Simulation summary

| Formula | System | Method | Remark | Log10 of the equilibrium fractional coverage by the intact molecule, ignoring reactions (250 °C) |
|---|---|---|---|---|
| clean Mo(110) | tricarbonyl(trimethylenemethane)ruthenium adsorbed on a full inhibitor layer of acetic acid (bound by AcOH → C2H3O* + O* + ½ H2; 3.9 per nm²), less one molecule per cell,, 1.54 nm² cell, gas at 10 Pa | transition-state theory on optB88-vdW//r²SCAN+rVV10 | not checked against measurements; it binds more strongly between the inhibitors; rates may be too high at low temperature; with estimated vibrations | -8.8 |
| Cu2O(100) with 5.6 bridging OH per nm² (a model of copper's native oxide) | tetrakis(dimethylamido)titanium adsorbed, 1.43 nm² cell, gas at 10 Pa | transition-state theory on r²SCAN+rVV10 | not checked against measurements | -4.4 |
| clean Ru(0001) | bis(ethylcyclopentadienyl)ruthenium adsorbed on a full inhibitor layer of ethanethiol (bound by EtSH → C2H5S* + ½ H2; 6.3 per nm²), less one molecule per cell,, 1.57 nm² cell, gas at 10 Pa | transition-state theory on rev-vdW-DF2//r²SCAN+rVV10 | not checked against measurements; with estimated vibrations | -10.1 |
| amorphous HfO2 with 6.7 OH per 100 Å² of surface | tetrakis(dimethylamido)hafnium adsorbed on a full inhibitor layer of benzenethiol (bound by PhSH + OH* → C6H5S* + H2O; 4.2 per nm²), less one molecule per cell,, 1.19 nm² cell, gas at 10 Pa | transition-state theory on rev-vdW-DF2//r²SCAN+rVV10 | not checked against measurements; one patch of a glass that a learned potential made; with estimated vibrations | -9.0 |
| methylated a-SiO2 (SiOCH model) with 2.8 Si-CH3 and 1.4 OH per nm² | Si2H6 adsorbed, 1.45 nm² cell, gas at 10 Pa | transition-state theory on ωB97M-V//r²SCAN+rVV10 | not checked against measurements; one patch of a glass that a learned potential made; the slab may have a lower form | -7.3 |
| amorphous Si3N4 film surface with NH2 and NH site densities of 4.3 and 4.3 nm⁻², respectively | (cyclopentadienyl)tris(dimethylamido)hafnium adsorbed on a full inhibitor layer of acetylacetone (enol) (bound by Hacac + NH2* → C5H7O2* + NH3; 3.4 per nm²), less one molecule per cell,, 1.16 nm² cell, gas at 10 Pa | transition-state theory on rev-vdW-DF2//r²SCAN+rVV10 | not checked against measurements; one patch of a glass that a learned potential made; the slab has a lower form; with estimated vibrations | -8.6 |
| bare W(110) | tetrakis(dimethylamido)hafnium adsorbed on a full inhibitor layer of methoxytrimethylsilane (bound by SiMe3(OMe) → SiC4H11O* + ½ H2; 2.7 per nm²), less one molecule per cell,, 1.48 nm² cell, gas at 10 Pa | transition-state theory on rev-vdW-DF2//r²SCAN+rVV10 | not checked against measurements; its electronic state is in doubt; with estimated vibrations | -6.8 |
| amorphous Al2O3 with 7.2 OH per 100 Å² of surface | HfCl4 adsorbed on a full inhibitor layer of acetic acid (bound by AcOH + OH* → C2H3O2* + H2O; 5.4 per nm²), less one molecule per cell,, 1.11 nm² cell, gas at 10 Pa | transition-state theory on r²SCAN+rVV10 | not checked against measurements; one patch of a glass that a learned potential made; the reference layer relaxed to a lower form; the slab has a lower form; with estimated vibrations | 0.0 |